When an In atom (neighbours O at 2.19, 2.23, 2.23, 2.29 and 2.42 Å; H at 1.78 Å; nearest metal Zn at 2.94 Å; 1.78 Å from the defect) at an O vacancy holding one H (charge -1; as H on metal; the missing O was bonded to 4 In; nearest metals In at 1.7 Å, In at 1.9 Å, In at 2.6 Å, In at 2.6 Å and In at 4.0 Å) in In-Ga-Zn oxide (amorphous, 10:1:1 metal atomic ratio) is calculated with DFT (r2SCAN) (remark: such values missed their lab check, which had only other elements; a learned potential made the glass; it may ionize in a larger cell; metals trap two of the electrons, and in HSE06 such forms are almost never as stable as charge +1), the C_Q(¹¹⁵In) is -293 MHz and the asymmetry parameter of the nuclear quadrupole interaction is 0.26.

We ran HSE06 ΔSCF on r²SCAN+rVV10 geometries on an O atom (in a molecule with no bond to the surface; bonded to C; one of 6 alike) of intact adsorbed dicobalt hexacarbonyl tert-butylacetylene on silanol-terminated SiO$_2$ (α-cristobalite, (101) face) with 4.9 single ≡Si–OH sites per nm² (coverage 0.61 per nm²) (remark: its lab check passed, but had no case like this) and found that its E$_B$(O 1s) (adsorbate-free surface E$_{vac}$ = 0, calibrated to one experimental line) is 539.12 eV and its O 1s relative binding energy (substrate line set to zero) is 1.17 eV.

We ran DD-RSH-CAM on an In-for-Mg substitution (In$_{Mg}$) in orthorhombic ZnMgO$_2$ (Pmc2$_1$, orthorhombic) (an ordered alloy) (remark: a lower state may be missing; a charge may not be stable; the host's gap may be too wide; this method missed its lab check) and found that its (-/0) level relative to the valence band maximum is 5.67 eV and its (-/0) level's depth below the conduction band minimum is 0.06 eV.

We ran HISS on a near-interface O vacancy plus N at the 4H-SiC(0001)/Al$_2$O$_3$ interface (0.8 Å into the amorphous Al2O3 from interface 1, the Si face, (0001), of 4H-SiC against Al2O3) (remark: one site in one model; not checked against measurements) and found that its energy gain on capture of a free N atom (positive if bound) without change of the charge state +1 is 3.87 eV.

When the reaction HCl(g) → HCl(surface, split or whole) on initially clean amorphous HfO$_2$ after adsorption of 15.1 HCl/nm² (1.20 nm² cell) is calculated with HSE06//r²SCAN+rVV10 (remark: not checked against measurements; a rebuilt layer, which a real surface needn't reach; one patch of a glass that a learned potential made), the mean energy of reaction for raising the coverage from 10.0 per nm² to this value is -0.45 eV.

When an O atom (neighbours Ga at 1.82 Å (which has 5 O), Ga at 1.85 Å (4 O), In at 2.47 Å (6 O); 2.35 Å from the defect) at an O vacancy with one H 2.8 Å away (charge -1; as H on metal; the missing O was bonded to 3 In; the metals nearest to the vacant site are In at 1.6 Å, In at 1.8 Å, In at 2.3 Å, In at 3.2 Å and Ga at 3.6 Å) in In-Ga-Zn oxide (amorphous, 3:1:1 metal atomic ratio) is calculated with LAK ΔSCF on r²SCAN geometries (remark: not checked against measurements; a learned potential made the glass; it may ionize in a larger cell; metals trap two of the electrons, and in HSE06 such forms are almost never as stable as charge +1; without the cell's charged background, about 0.2 eV higher per unit of positive charge), the O 1s core-level binding energy shift relative to the O average in the defect-free film is -0.12 eV.

When gaseous Mg(SH)2 (name: bis(sulfanyl)magnesium) is calculated with binary-encounter-Bethe (BEB) theory on G0W0 levels//ωB97X-D3(BJ) (remark: not checked against measurements), the Maxwellian electron-impact ionization rate coefficient at T$_e$ = 2 eV is 5.8e-16 m³/s, the Maxwellian electron-impact ionization rate coefficient at T$_e$ = 3 eV is 4.2e-15 m³/s, the Maxwellian electron-impact ionization rate coefficient at T$_e$ = 5 eV is 2.4e-14 m³/s and the Maxwellian electron-impact ionization rate coefficient at T$_e$ = 10 eV is 1e-13 m³/s.

We ran r²SCAN on r²SCAN+rVV10 geometries on a free-standing (101) film of 2 cation layers cut from rutile (P42/mnm) SnO2 (bare) (remark: not checked against measurements) and found that its specific surface energy (mean of both faces) is 1.61 J/m^2, its energy above the bulk P42/mnm rutile phase is 1368.1 meV per cation and its absolute value of the vacuum-level discontinuity across the film is 0.00 eV.

When a random atom in In-Ga-Zn oxide (amorphous, 1:3:2 metal atomic ratio) (defect-free) is calculated with r²SCAN ΔSCF (remark: not checked against measurements; a learned potential made the glass), the O 1s core-level binding energy shift relative to the O average in the defect-free film, averaged over the 4 sites bonded to 1 Ga and 2 Zn is -0.29 eV, the O 1s core-level binding energy shift relative to the O average in the defect-free film, averaged over the 3 sites bonded to 1 Ga and 3 Zn is -0.22 eV, the O 1s core-level binding energy shift relative to the O average in the defect-free film, averaged over the 4 sites bonded to 2 In and 1 Ga is -0.51 eV, the O 1s core-level binding energy shift relative to the O average in the defect-free film, averaged over the 7 sites bonded to 1 In and 2 Ga is 0.12 eV, the O 1s XPS binding-energy shift from the element's average in the defect-free film (mean over the 5 sites with a bonding environment of 1 In, 1 Ga and 1 Zn) is -0.38 eV and the O 1s core-level binding energy shift relative to the O average in the defect-free film, averaged over the 3 sites bonded to 1 In and 3 Zn is -0.39 eV.

When gaseous Cr(CO)4(NMe3) (name: tetracarbonyl(trimethylamine)chromium) is calculated with r²SCAN-D4//ωB97X-D3(BJ) (remark: not checked against measurements; the double hybrid and the other functionals disagree), the vertical ionization energy is 7.41 eV.

When a free-standing (100) slab of polar orthorhombic (Pca21) ZrO$_2$ with 6 cation layers (polar axis c, with 1 HCl taken up on each face per 26 Å² cell) is calculated with HSE06 on r²SCAN+rVV10 geometries (remark: not checked against measurements; the bare film is only metastable; sensitive to the arrangement of H), the IP − IP_bare (each from the bulk valence band edge and averaged over both faces) is 0.65 eV.

We ran transition-state theory on RPBE//r²SCAN+rVV10 on the reaction OH* → O* + H* (decomposition of an adsorbed fragment; the group's H moves to a surface N atom that is three or more bonds from its site, and its O atom bonds to a surface In atom that is two bonds from its site) at two bonded surface atoms (In-OH and N-H) on otherwise clean InN(10-10) (1.61 nm² cell) (remark: r2SCAN+rVV10 missed its lab check on barriers) and found that its log10 of the rate constant in s⁻¹ at 400 °C is 4.8, its log10 of the rate constant in s⁻¹ at 550 °C is 6.1 and its log10 of the rate constant in s⁻¹ at 700 °C is 7.0.

We ran ωB97M-V/C-PCM//B3LYP-D4 on the cleavage of the Si–N bond in the silicon nitride model cluster Si(NHSiH$_3$)F$_2$-NHSiH$_3$ by aqueous OH⁻ in the presence of N(CH$_3$)$_4$⁺ (3 further explicit waters, etchant at 1 mol/L, its parts already together, an alternative to the lowest path found, associative path) (remark: this method missed its lab check; the vibrations don't confirm a saddle; ωB97M-V's Si-N barriers are far below those from measured etch rates) and found that its maximum Gibbs energy rise from the reactants or any minimum to a later transition state at 25 °C is 60.4 kJ/mol.

We ran r²SCAN+rVV10 on rev-vdW-DF2 geometries on an ordered monolayer of the sulfonic acid C12H26O3S (R-SO3H → RSO3* + ½ H2, R = dodecyl) on unmodified tantalum (110) (remark: this kind of calculation missed its lab check) and found that its packing density with the lowest energy per molecule among 3.72, 4.35 and 5.21 is 3.72 molecules/nm².

We ran optB88-vdW//rev-vdW-DF2 on dissociation of adsorbed CHCHCCH into adsorbed CHCCH and CH on the (110) surface of tetragonal MoSi$_2$, Mo/Si-terminated (remark: not checked against measurements) and found that its reaction energy with each species adsorbed separately is -0.49 eV.

We ran DFT (r2SCAN) on an O atom (bonded to 3 In and 1 Ga; to 2 In and 1 Ga without the defect; 2.16 Å from the defect) at an O vacancy (charge +2; the missing O was bonded to 1 In and 2 Ga; nearest metals Ga at 1.7 Å, Ga at 2.2 Å, In at 2.3 Å, Zn at 3.1 Å and In at 3.3 Å) in In-Ga-Zn oxide (amorphous, 2:1:1 metal atomic ratio) (remark: not checked against measurements; a learned potential made the glass; includes a lasting rearrangement of the glass; without the cell's charged background, about 0.2 eV higher per unit of positive charge; with the core hole its sign may differ) and found that its initial-state ΔBE(O 1s) vs. the O mean in the defect-free film is 0.95 eV and its O 1s binding energy shift in the initial-state approximation, relative to the same atom without the defect is 0.66 eV.